Calculated properties

According to HSE06 at r²SCAN's lattice, the Mg_Ga defect in wurtzite GaN (q = -1, C3v) has a mean distance from Mg to 4 N neighbours (for the defect's Mg) of 2.038 Å.